{"compound": "otherwise clean Si0.5Ge0.5(001)-2×1, strained to the lattice of Si (−2.0%)", "system": "reaction H* + H* → H2(g) (recombinative desorption) at neighbouring atoms of two dimers in one row (Ge-H and Ge-H), 2.36 nm² cell", "method": "transition-state theory on HSE06-D3(BJ)//r2SCAN+rVV10", "remark": "r2SCAN+rVV10 missed its lab check on barriers; a state with two lone dangling bonds may have a lower, spin-polarized form; one random arrangement of the alloy", "log10 of the rate constant of crossing the barrier in s⁻¹ (400 °C)": 2.8, "log10 of the rate constant of crossing the barrier in s⁻¹ (600 °C)": 5.2, "log10 of the rate constant of crossing the barrier in s⁻¹ (800 °C)": 6.7, "log10 of the rate constant of crossing the barrier in s⁻¹ (1000 °C)": 7.7}
{"compound": "the reaction Al(CH3CH(CH3)O)(C2H5)2* → Al(CH3CH(CH3)O)(C2H5)* + C2H5* on Al-terminated γ-TiAl(110)", "method": "rev-vdW-DF2", "Al-C distance in the transition state (breaking bond) [Å]": 2.52, "magnitude of the transition state's imaginary frequency (rigid slab) [cm-1]": 92, "net Bader charge on the adsorbate in the transition state [e]": -1.11, "zero-point correction to the forward barrier [eV]": -0.01}
{"compound": "O adatom on the Mo(110) surface with an initial F areal density of 7.1 nm⁻²", "system": "periodic surface cell of 1.12 square nanometres", "method": "rev-vdW-DF2", "net Bader charge on the adsorbate [e]": -1.01, "work function change on adsorption [eV]": 0.08, "highest harmonic wavenumber of the adsorbate [cm-1]": 537}
{"compound": "diamond cubic Si", "space_group": "Fd-3m", "system": "interstitial F next to interstitial F, charge 0, atom: Si with 2 F at 1.74 to 2.13 Å and 3 Si at 2.32 to 2.36 Å, 1.7 Å from the defect", "method": "HSE06 ΔSCF on r2SCAN geometries", "remark": "such values missed their lab check; one k-point can split like atoms by about 0.3 eV; the frozen core may make Si's shifts 10 to 20% too large", "core-level Si 2p binding-energy shift (relative to the perfect crystal) [eV]": 1.26}